PBEsol on r2SCAN+rVV10 geometries run on perovskite (CaTiO3)_8 containing 1 Ti-site Sc and 1 O-site F, most favorable arrangement found, cell and ions relaxed, space group P1, referred to pseudo-cubic axes a ≤ b ≤ c (remark: this method missed its lab check) finished: ε_∞ along a = 5.80, clamped-ion permittivity along the b axis = 5.85, high-frequency dielectric constant along c = 5.60
DFT-PBEsol run on NiSi (Pnma), MnP-type structure, axes b < a < c, in shear on (001) along [010], other stresses relaxed (remark: not checked against measurements; not well converged with the k-mesh, so an early peak may not be real) finished: critical engineering shear strain at the stress peak = 10.5 %
CCSD(T)-corrected RPA+rSE//r2SCAN+rVV10 run on SiH4 adsorbed on α-cristobalite SiO2(101) with 4.9 Cl per nm², coverage 0.61 per nm², intact (remark: not checked against measurements) finished: adsorbate binding energy E_b (more negative = stronger binding) = -0.21 eV
HSE06//r2SCAN+rVV10 run on restructured a-HfO2 with F after substituting 2 F for each of 0.8 O atoms per nm², reaction O(surface) + F2(g) → 2 F(surface) + 1/2 O2(g), 1.20 nm^2 surface supercell (remark: not checked against measurements; one patch of a glass that a learned potential made) finished: mean energy change of the reaction on going from zero to this coverage = -4.38 eV
LAK on r2SCAN geometries run on amorphous Ga-Zn oxide (Ga:Zn = 1:5), O atom (bonded to 4 Zn; 3.21 Å from the defect) at an O vacancy (charge +2; the missing O was bonded to 4 Zn; nearest metals Zn at 2.4 Å, Zn at 2.5 Å, Zn at 2.5 Å, Zn at 2.7 Å and Zn at 3.6 Å) (remark: such values missed their lab check; a learned potential made the glass) finished: C_Q (e²qQ/h) of ¹⁷O = -2.39 MHz
HSE06 on r2SCAN+rVV10 geometries run on polar orthorhombic (Pca21) HfO2 with V on 3.12% of the cation sites and N on 1.56% of the anion sites, stress-free, one quasi-random Hf31VO63N cell, lowest unconstrained path found for polarization reversal in 32 formula units (remark: not checked against measurements) finished: polarization reversal barrier = 72.4 meV per formula unit
RPBE on r2SCAN geometries run on nickel monoaluminide (Pm-3m), vacancy-mediated W diffusion, substitutional on the Al site, paired with an Al vacancy, chemical potentials limited by the elemental phases or spontaneous vacancy formation, competing compounds neglected (remark: the same calculation in r2SCAN missed its lab check; diffusion in real samples may be far faster) finished: activation energy of diffusion with equilibrium vacancies, Ni-rich = 2.94 eV, activation energy of diffusion with equilibrium vacancies, Al-rich = 3.98 eV
r2SCAN+rVV10 run on a single Cu adatom on Ru(0001) under 1.5% of biaxial tension (remark: the program warned about an electronic state) finished: E_hcp − E_fcc = -0.060 eV
harmonic transition-state theory on RPBE//rev-vdW-DF2 run on bond cleavage in SiH2Cl2* giving SiHCl2* + H* on Si-terminated C54-TiSi2(111) after preadsorption of 10.3 Cl atoms nm⁻², cell cross-section 1.36 nm^2 (remark: the surface itself rearranges; the layer rearranges into a higher form than its reference, and a lower one may exist; an adsorbed state may be short-lived; the layer rearranges into a lower form than its reference; the layer has a lower arrangement that the search missed; counts from the reactant's rearranged layer; the top may be too high, as its layer is in a higher form than the reactant's; may include a further rebuilding of the surface) finished: log10 of the reverse rate constant in s⁻¹ at 300 °C, per site at unit coverages = -0.4
harmonic transition-state theory on r2SCAN+rVV10//rev-vdW-DF2 run on reaction SiOC(CH3)(CHC(CH3)(O))* → acac* + Si* on Si-terminated IrSi(011) (axes b < a < c), acac: acetylacetonate (remark: the same calculation in rev-vdW-DF2 missed its lab check on barriers) finished: log10 of the rate constant of the forward reaction in s⁻¹ at 200 °C = 1.7, log10 of the rate constant of the forward reaction in s⁻¹ at 300 °C = 4.1, log10 of the rate constant of the forward reaction in s⁻¹ at 400 °C = 5.7, log10 of the reverse rate constant in s⁻¹ at 300 °C, per site at unit coverages = 5.5
r2SCAN on r2SCAN+rVV10 geometries run on OH-terminated amorphous InGaZnO4 (6.9 OH nm⁻²), W atom (in F5W; bonded to 5 F, and to 2 O of the surface) of the adsorbed product of the step O-H* + WF6 → O-WF5* + HF, adsorbate coverage of 0.86 per nm² (remark: one small patch, and a learned potential made the glass; the surface is metastable, as it has a lower form; the product may have lower forms) finished: ground-state q_Bader(W) = 3.29 e
r2SCAN ΔSCF on r2SCAN+rVV10 geometries run on pristine (101) facet of anatase TiO2, surface Ti atom (bonded to 4 O, and to 2 F of the adsorbate; 0.6 Å below the adsorbate-free surface's top heavy atom) beside reacted F2 (split into 2 × F (on Ti)), adsorbate coverage of 0.86 per nm² (remark: its lab check passed, but had no case like this; its calibration, in a metal, may not carry over; other products may be lower; less sure, as electrons probably drifted into a level that the hole pulls down; less sure for a transition metal in a compound) finished: Ti 2p3/2 XPS binding energy referred to the vacuum level of the surface before adsorption and calibrated to a single measured peak = 464.00 eV
a collision-limit estimate on CCSD(T)//PBE0-D3(BJ) with Lindemann falloff run on gas-phase reaction Ru(CH3)Cp(CO)2 → Ru(CH3)Cp(CO) + CO (remark: not checked against measurements) finished: log10 of the upper-bound first-order rate constant (s⁻¹) at 300 °C under 100 Pa of N2 = -0.1
r2SCAN+rVV10 run on hydroxylated ZrO2(-111) in the monoclinic phase, with 4.5 bridging OH/nm², reaction O-H* + Hf(NO3)4 → O-Hf(NO3)3* + HNO3, simulation cell cross-section 1.33 nm² (remark: the saddle may be that of another motion) finished: d_TS(H–O) of the bond formed in the reaction = 0.99 Å, d_TS(Hf–O) of the bond formed in the reaction = 1.90 Å, O–H separation at the saddle point for the bond that breaks = 2.58 Å, lower bound on the imaginary frequency of the transition state = 26 cm^-1
DD-RSH-CAM run on YAl3N4 (Cm), P(Al) center, ordered-alloy cell, site 2a, N coordination number 4, mean interatomic distance to these N atoms 1.96 Å (remark: this charge state isn't settled) finished: d_min(P–N), q = -3 = 1.76 Å, magnitude of the P displacement from its lattice site for defect charge -3 = 0.80 Å, d_min(P–N), q = -4 = 1.84 Å, magnitude of the P displacement from its lattice site for defect charge -4 = 0.91 Å
r2SCAN-D4//ωB97X-D3(BJ) run on the gas-phase dissociative ionization e⁻ + SiH2(py) → SiH2⁺ + pyridine + 2 e⁻, py: pyridine (remark: not checked against measurements) finished: thermochemical threshold E_th(0 K) = 10.41 eV